Calculated properties

[r²SCAN ΔSCF on r²SCAN+rVV10 geometries] hydroxylated m-HfO₂(1̄11) with 2.3 terminal OH, 2.3 bridging OH and 2.3 H₂O per nm², surface Hf atom (bonded to 6 O, and to O of the adsorbate; 1.9 Å below the adsorbate-free surface's top heavy atom) beside intact adsorbed HCOOH, areal coverage of 0.76 per square nanometer (remark: its lab check passed, but had no case like this; its calibration, in a metal, may not carry over; at best metastable, as a reacted form is lower; less sure for a transition metal in a compound): Hf 4f7/2 binding energy (referenced to the vacuum level of the adsorbate-free surface, calibrated to one measured line) = 21.18 eV
[r2SCAN] amorphous ternary oxide containing indium and zinc in a mole ratio of 1 to 3, O atom (bonded to 2 In and 2 Zn; 3.45 Å from the defect) at interstitial H (charge -1; as a hydroxyl; nearest metals Zn at 2.4 Å, Zn at 2.9 Å, In at 2.9 Å, Zn at 2.9 Å and In at 3.0 Å) (remark: such values missed their lab check; a learned potential made the glass; it may ionize in a larger cell; metals trap two of the electrons, and in HSE06 such forms are almost never as stable as charge +1; includes a lasting rearrangement of the glass): ¹⁷O QCC (C_Q) = -2.63 MHz, quadrupolar asymmetry parameter η_Q = 0.47
[optB88-vdW on rev-vdW-DF2 geometries] bare WC(0001), ending in W, ordered monolayer of the carboxylic acid C19H38O2 (R-COOH → RCOO* + ½ H2, R = octadecyl), 4.55 molecules per nm², 1 per cell (remark: not checked against measurements; a carboxylate has bent over, and binds through its carbon too): per-molecule reaction energy ΔE_r (from the uncoated surface and gaseous reactant, ΔE_r < 0 favorable) = -4.12 eV
[LDA] 4 layers of GaSe stacked AbbA CaaC AbbA BccB (anion sites in capitals), sites labeled bottom to top, uppercase for anions and lowercase for cations (remark: not checked against measurements; the LDA lacks long-range dispersion): E_b per interface = 8.88 meV/Å²
[harmonic transition-state theory on optB88-vdW//rev-vdW-DF2] the reaction TiF4* → TiF3* + F* on Al-terminated γ-TiAl(110) precovered with 6.6 C2H5 per nm², 1.37 nm² cell (remark: the same calculation in rev-vdW-DF2 missed its lab check on clean surfaces' barriers; the surface itself rearranges; the layer rearranges into a higher form than its reference, and a lower one may exist; may include a further rebuilding of the surface; any barrier to entering the layer is left out; may be too fast, as any rise to the separated fragments isn't counted): log10 γ (reaction probability per gas-phase collision with the surface, no blocking by the layer, 300 °C) = -5.0
[HSEsol] wurtzite ZnO [P63mc], Li on Zn's site next to Na on Zn's site, in its lowest form at each charge (remark: the pair may not be bound; not checked against measurements): charge-state -2 relaxation volume, Fermi level pinned to the valence band edge = 1.9 Å³, relaxation volume in charge state -2 with the Fermi level at the conduction band minimum = -2.8 Å³, formation energy shift per percent of tensile biaxial (001) strain, q = -2, at E_F = E_V = -23 meV/%, dE_f/dε (uniaxial stress ∥ [100], tensile ε > 0, q = -2, E_F = E_VBM) = -6 meV/%
[r2SCAN] α-quartz O₂Si [P3₂21, No. 154], Cu at an interstitial site adjacent to a Ga-for-Si substitution, global-minimum configuration found for each charge state (remark: not checked against measurements): relaxation volume ΔV_rel of the 0 charge state = 20.0 Å³, rate of change of formation energy with (001) in-plane biaxial tensile strain at charge 0 = -103 meV/%, lowest slope of formation energy vs. tensile strain among defect orientations, uniaxial stress along [100], charge 0 = -60 meV/%, strain derivative of the defect formation energy for uniaxial stress along [100] (tensile strain positive), charge state 0, maximum over defect orientations = -21 meV/%
[r²SCAN+rVV10//rev-vdW-DF2] the reaction SiBr2* → SiBr* + Br* on Si-terminated Mo5Si3(110) (remark: not checked against measurements): reaction energy relative to isolated adsorbed species, without coadsorbate interactions = -0.52 eV
[ωB97X-D3(BJ)] gaseous YH(tBu)2⁺, doublet, rearranged, cation of: bis(tert-butyl)hydridoyttrium: shortest Y–H interatomic distance = 1.954 angstrom, shortest Y–C interatomic distance = 2.225 angstrom
[transition-state theory on r²SCAN+rVV10] lone chromium adatom on a hexagonal BN monolayer (remark: this method missed its lab check on barriers; the search for paths was incomplete; the prefactor is assumed, and may be tenfold off; only a scale, as the barrier is under 3 kT): site-to-site jump frequency per path along the easiest direction at 25 °C = 2.6e+12 s⁻¹, site-to-site jump frequency per path along the easiest direction at 100 °C = 3.9e+12 s⁻¹, site-to-site jump frequency per path along the easiest direction at 250 °C = 6.7e+12 s⁻¹, site-to-site jump frequency per path along the easiest direction at 400 °C = 9.6e+12 s⁻¹
[r²SCAN+rVV10] Si(100)-(2×1)-H phase with all dimers doubly occupied as H–Si–Si–H, band of the O-C stretch of CH3 bonded to O (mixed with the symmetric Hf-O stretch of O bonded to C and Hf; the higher in wavenumber of 2 such; one mode per cell) at the reacting site after the step Si-H* + Hf(OMe)4 → Si-Hf(OMe)3* + MeOH, lateral cell size 1.2 nm² (remark: the product may have lower forms): ω_harm = 1223 cm^-1, harmonic frequency with H replaced by D = 1219 cm^-1
[HSE06 ΔSCF on r²SCAN+rVV10 geometries] bare a-InGaZnO₄, C atom (in C2H6N; bonded to 3 H and N; C-N 1.48 Å; one of 2 alike) of the adsorbed product of the step Hf(NMe2)3* → Hf(NMe2)2* + NMe2* (earlier: Hf(NMe2)4 dissociates at its bond to NMe2), areal coverage of 0.86 per square nanometer (remark: its lab check passed, but had no case like this; one small patch, and a learned potential made the glass; the product may have lower forms): C 1s binding energy (referenced to the vacuum level of the adsorbate-free surface, calibrated to one measured line) = 291.65 eV
[r²SCAN-D4//ωB97X-D3(BJ)] gas-phase dissociative ionization e⁻ + Sb(NMe2) → Sb + NMe2⁺ (rearranged) + 2 e⁻ (remark: not checked against measurements; a ground state's spin is unsure): thermodynamic threshold (T = 0 K) = 7.77 eV
[r2SCAN] In-Ga-Zn oxide (amorphous, 1:4:1 metal atomic ratio), Ga atom (bonded to 4 O; 3.82 Å from the defect) at interstitial H (charge -1; as H on metal; nearest metals Ga at 1.6 Å, Zn at 1.8 Å, Ga at 2.8 Å, Ga at 2.9 Å and Ga at 3.0 Å) (remark: not checked against measurements; a learned potential made the glass; usually not the lowest form at this charge; without the cell's charged background, about 0.2 eV higher per unit of positive charge; with the core hole its sign may differ): initial-state Ga 1s core-level binding energy shift relative to the Ga average in the defect-free film = -0.18 eV, initial-state chemical shift of the Ga 1s XPS binding energy from the same atom's defect-free value = -0.47 eV
[TASK on r²SCAN geometries] Sn-doped MgZnO₂ (Pmc2₁), 12.5% Sn_Mg, 2.6×10²¹ cm⁻³, ordered alloy, neutral dopants in a periodic supercell, undoped r2SCAN lattice parameters, without SOC (remark: not checked against measurements; the host is distorted throughout the cell; one dopant per cell can't show mixed charge states): ratio of free-carrier concentration in the host bands to dopant concentration = 0.00
[DD-PBE0 on HSE06 geometries] wurtzite AlN [P6₃mc, No. 186], C-for-N substitution adjacent to a C-for-N substitution, charge -1, spin 1/2, about Cs symmetry, nucleus: Al with 2 N at 1.89 Å and 2 C at 1.94 to 1.97 Å, 1.97 Å from the atom with the most spin (remark: the isotropic part lacks core polarization): isotropic hyperfine parameter a for ²⁷Al = -63.0 MHz, axial part b of the aluminum-27 hyperfine interaction (A∥ = A_iso + 2b) = 13.9 MHz